Calculated properties

crystal; space group; theory; remark; result
Ba2LaBiO6; R-3; MACE-MPA-0+D3(BJ) (machine-learned potential); doubtful: the cell is unstable against strain in DFT; "shear modulus (Hill average) 32.28 GPa; Young's modulus (Hill average) 88.09 GPa; elastic constant C11 171.6 GPa; elastic constant C12 100.1 GPa; elastic constant C13 73.48 GPa; elastic constant C33 147.7 GPa"
WC-type zirconium monotelluride; -; PET-OMAD-S (machine-learned potential); -; "shear modulus (Hill average) 64.27 GPa; Young's modulus (Hill average) 158.7 GPa; elastic constant C11 144.3 GPa; elastic constant C12 52.17 GPa; elastic constant C13 81.11 GPa; elastic constant C33 210.5 GPa"
Sc3WHf3N8; R-3m; MACE-MPA-0 (machine-learned potential); -; "shear modulus (Hill average) 140.8 GPa; Young's modulus (Hill average) 345.6 GPa; elastic constant C11 419.2 GPa; elastic constant C12 125.1 GPa; elastic constant C13 113.0 GPa; elastic constant C33 365.7 GPa"
ZnPt5Si; P4/mmm; PET-OMat-S (machine-learned potential); -; "shear modulus (Hill average) 65.89 GPa; Young's modulus (Hill average) 177.9 GPa; elastic constant C11 262.5 GPa; elastic constant C12 175.0 GPa; elastic constant C13 160.8 GPa; elastic constant C33 259.0 GPa"
InAlSi2Te6; P312; MACE-MPA-0+D3(BJ) (machine-learned potential); -; "shear modulus (Hill average) 16.26 GPa; Young's modulus (Hill average) 42.11 GPa; elastic constant C11 81.76 GPa; elastic constant C12 31.43 GPa; elastic constant C13 13.46 GPa; elastic constant C33 46.13 GPa"
Mg5Ag6Ga; Immm; PET-MAD-S 1.6 (machine-learned potential); -; "shear modulus (Hill average) 28.29 GPa; Young's modulus (Hill average) 74.76 GPa; Poisson's ratio (Hill average) 0.321; longitudinal speed of sound in a polycrystal 4.042 km/s; transverse speed of sound in a polycrystal 2.074 km/s; elastic Debye temperature 265.7 K"
CaB2GeO6; R-3; r2SCAN; -; "shear modulus (Hill average) 75.31 GPa; Young's modulus (Hill average) 192.2 GPa; elastic constant C11 342.2 GPa; elastic constant C12 97.82 GPa; elastic constant C13 82.53 GPa"
Ag2NiSiTe4; I-42m; MACE-MPA-0 (machine-learned potential); -; "shear modulus (Hill average) 13.84 GPa; Young's modulus (Hill average) 37.66 GPa; elastic constant C11 55.65 GPa; elastic constant C12 38.30 GPa; elastic constant C13 39.69 GPa; elastic constant C33 59.45 GPa"
titanium oxyfluoride (TiOF2); P4/mmm; MACE-MPA-0 (machine-learned potential); -; "shear modulus (Hill average) 75.56 GPa; Young's modulus (Hill average) 190.5 GPa; elastic constant C11 274.2 GPa; elastic constant C12 51.46 GPa; elastic constant C13 19.06 GPa; elastic constant C33 494.9 GPa"
Y2GaInN4; Cmmm; PET-OMAD-S (machine-learned potential); -; "shear modulus (Hill average) 93.54 GPa; Young's modulus (Hill average) 228.8 GPa; Poisson's ratio (Hill average) 0.223; longitudinal speed of sound in a polycrystal 6.308 km/s; transverse speed of sound in a polycrystal 3.765 km/s; elastic Debye temperature 525.5 K"
MgCdZn2O4; I-4m2; MACE-MPA-0 (machine-learned potential); -; "shear modulus (Hill average) 60.06 GPa; Young's modulus (Hill average) 158.7 GPa; elastic constant C11 202.3 GPa; elastic constant C12 106.5 GPa; elastic constant C13 122.7 GPa; elastic constant C33 233.5 GPa"
CuUC2; P4/nmm; MACE-MPA-0 (machine-learned potential); -; "shear modulus (Hill average) 76.01 GPa; Young's modulus (Hill average) 202.6 GPa; elastic constant C11 296.5 GPa; elastic constant C12 175.1 GPa; elastic constant C13 132.9 GPa; elastic constant C33 338.4 GPa"